First-principles data

crystal & symmetry & theory & remark & energy of formation [eV per atom] & experiment \\
\hline
monoclinic Pt$_2$Ru$_2$GeSi$_3$ & Pm & MACE-MPA-0 (machine-learned potential) & - & -0.58 & - \\
monoclinic AuCu$_4$Ag$_2$In$_2$ & C2/m & PET-OMat-S (machine-learned potential) & - & 0.01 & - \\
orthorhombic RhAgCu$_2$ & Pmm2 & PET-OMAD-S (machine-learned potential) & - & 0.13 & - \\
ZnIrF6 & R-3 & DFT (PBEsol) & - & -1.75 & - \\
hexagonal NaNbTe2 & P-6m2 & DFT (PBEsol) & - & -0.65 & - \\
monoclinic BiSbTe$_3$ & Cc & revTPSS & - & -0.10 & - \\
In7P6Sb & Cm & r2SCAN meta-GGA & - & -0.33 & - \\
trigonal Sn$_3$S$_5$Te & P31m & SG4 & doubtful: it includes the strain energy of another functional's geometry & -0.35 & - \\
orthorhombic CoRhAl$_4$ & Cmmm & r2SCAN meta-GGA & - & -0.60 & - \\
hexagonal SnZnSSe & P6$_3$mc & MACE-MPA-0 (machine-learned potential) & - & -0.48 & - \\
tetragonal VIrCoGe & P4mm & DFT-LDA & - & -0.18 & - \\
tetragonal VCoGe$_2$ & P4/nmm & SevenNet-0 (machine-learned potential) & doubtful: it relaxed to a cell whose proportions differ from the given one's by over 8% & -0.23 & - \\
rhombohedral Sc$_3$VIr$_4$ & R-3m & r2SCAN meta-GGA & - & -0.91 & - \\
tetragonal Ba$_2$LiAg$_3$Al$_4$ & P-4m2 & PET-OMat-S (machine-learned potential) & - & -0.16 & - \\
rhombohedral Rb$_2$Au$_6$SnPb & R3m & PET-OMat-S (machine-learned potential) & - & -0.20 & - \\
hexagonal Ti$_4$AlGeC$_2$ & P-6m2 & DFT-LDA & - & -0.85 & - \\
ZrW2CrN2 & P4mm & OFR2 & - & -0.70 & - \\
rhombohedral MoSi$_4$C$_5$ & R3m & MACE-MPA-0 (machine-learned potential) & - & -0.11 & - \\
Cs2RbIrO6 & Fm-3m & rev-vdW-DF2 & - & -1.19 & - \\
monoclinic SnCd$_5$S$_3$TeSe$_2$ & Cm & r2SCAN meta-GGA & - & -0.57 & - \\
orthorhombic Rh$_5$PtAl$_6$ & Cmmm & MS0 & - & -1.20 & - \\
orthorhombic ScNi$_2$Ga & Cmcm & MACE-MPA-0 (machine-learned potential) & - & -0.52 & - \\
triclinic Li$_2$AlGaSSe$_3$ & P1 & AM05 & doubtful: it includes the strain energy of another functional's geometry & -1.03 & - \\
tetragonal manganese monoboride (MnB) & I4$_1$/amd & r2SCAN+rVV10 & - & -0.51 & MnB (Pnma): formation enthalpy -75.31 kJ/mol (298 K) \\
cubic perovskite lanthanum gallium oxide & - & MACE-MPA-0 (machine-learned potential) & - & -2.78 & - \\
trigonal CdGeTeO$_6$ & P312 & HSE06 hybrid DFT & - & -1.36 & - \\
triclinic C$_{46}$H$_{44}$N$_6$Se$_2$ & P-1 & rev-vdW-DF2 & doubtful: it includes the strain energy of another functional's geometry & 0.03 & - \\
rhombohedral LiScZr$_2$O$_6$ & R3 & HSE06 hybrid DFT & - & -3.41 & - \\
orthorhombic Fe$_5$Co$_2$Ni & F222 & MACE-MPA-0 (machine-learned potential) & - & 0.06 & - \\
tetragonal Hf$_2$RePt & P4/mmm & optB88-vdW & - & -0.82 & - \\
rhombohedral Cd$_4$S$_3$ & R-3m & HSE06 hybrid DFT & - & -0.46 & - \\
monoclinic Nb$_3$V$_3$Fe$_2$ & C2/m & DFT (PBEsol) & - & -0.02 & - \\